Calculated properties

- a single Ni adatom on bare GaN(10-10): r²SCAN+rVV10 (remark: this method missed its lab check on barriers; assumes that the spin changes freely along the path; functionals disagree on its spin) hopping diffusion barrier in the second easiest direction 1.362 eV